DFT results

Calculations on a freestanding (100)-oriented cubic fluorite CeO2 (Fm-3m) film 6 cation layers thick (H2O coverage of 2 per 29 Å² on each side) with PBEsol on r²SCAN+rVV10 geometries (remark: not checked against measurements) yield an energy relative to the bulk cubic (fluorite, Fm-3m) phase and free H2O at 0 K of -10.0 meV per cation.